{"compound": "Sb₄CuNiC₂S₄", "space_group": "Cm", "method": "PET-OMat-S (machine-learned potential)", "remark": "doubtful", "energy of mixing from Sb2CuCS2 and Sb2NiCS2 in the P3m1 structure [meV/atom]": 2.624}